{"formula": "monoclinic ZnCu2SiTeS3", "sg": "Cm, No. 8", "xc": "DFT (r2SCAN)", "density [g/cm³]": 4.66, "energy above competing phases [meV/atom]": 51, "cohesive energy [eV/atom]": 3.65}
{"formula": "TbMoO4F", "sg": "P21/c", "case": "(100) surface", "xc": "DFT (r2SCAN)", "surface energy [J/m²]": 0.6}
{"formula": "cubic Zn8TeSe7", "sg": "F-43m, No. 216", "xc": "hybrid DFT (HSE06)", "net moment [μB per atom]": 0.0}
{"formula": "orthorhombic SnAl2O4", "sg": "Ama2, No. 40", "xc": "DFT (r2SCAN)", "net moment [μB per atom]": 0.0}
{"formula": "orthorhombic Zn3K2SiAs4", "sg": "C222, No. 21", "xc": "DFT (r2SCAN)", "lattice thermal conductivity in its best direction at 300 K by the Boltzmann equation in r2SCAN [W/(m K)]": 1.78, "rise in the lattice thermal conductivity in r2SCAN at 300 K with one isotope of each element [%]": 0.9}
{"formula": "CuAuS", "sg": "Cmme", "case": "(021) surface", "xc": "DFT (r2SCAN)", "surface energy [J/m²]": 0.2}
{"formula": "rhombohedral Ga3O3N", "sg": "R-3m, No. 166", "xc": "BSE on r2SCAN", "linear dichroism of the N K edge [Mb]": 1.52, "depth of the N K edge's first peak under the conduction band by the Bethe-Salpeter equation [eV]": -2.5}
{"formula": "hexagonal Sn3Ba2O8", "sg": "P6_3mc, No. 186", "xc": "hybrid DFT (HSE06)", "calculated band gap [eV]": 3.5}
{"formula": "orthorhombic perovskite HfCaS3", "case": "(101) face", "xc": "r2SCAN+rVV10", "surface energy [J/m²]": 0.9}
{"formula": "monoclinic RhSbAs", "sg": "P2_1/c, No. 14", "xc": "r2SCAN+rVV10", "net moment [μB per atom]": 0.0}
{"formula": "cubic Zn2AuAg", "sg": "Fm-3m, No. 225", "case": "wavelength: 633, thickness: 10", "xc": "r2SCAN, from the optical spectrum", "plasma energy of the free electrons [eV]": 9.30}
{"formula": "orthorhombic BeHg2Te3", "sg": "Cmc2_1, No. 36", "xc": "r2SCANh", "calculated band gap [eV]": 1.3}
{"formula": "monoclinic Al4Y2Sr6O15", "sg": "C2, No. 5", "xc": "an independent-particle absorption spectrum (r2SCAN, shifted to HSE06's gap)", "remark": "by direct transitions alone, 0.34 eV above the indirect gap", "photon energy at which absorption reaches 1 per μm [eV]": 6.06}
{"formula": "tetragonal PbLi2GeO4", "sg": "I-42m, No. 121", "xc": "DFT (r2SCAN)", "net moment [μB per atom]": 0.0}
{"formula": "MgHfN2", "sg": "R-3m", "xc": "DFT (r2SCAN)", "electronic permittivity by r2SCAN": 7.18}
{"formula": "rhombohedral Sn2CaAs2", "sg": "R-3m, No. 166", "xc": "r2SCAN+rVV10", "net moment [μB per atom]": 0.0}